According to DFT (PBE), CaMg4Mn [#187] has an electronic DOS in a window of about ±0.4 eV centered on the Fermi energy of 0.755 states/eV per atom, a spin polarisation near the Fermi level of -28.70 % and a maximum spin magnetic moment on a single atom of 4.071 μB. At the HSE06@PBE level, YInAl2N4 [Pmmm] (at 5 GPa) shows a calculated smallest direct gap of 2.562 eV.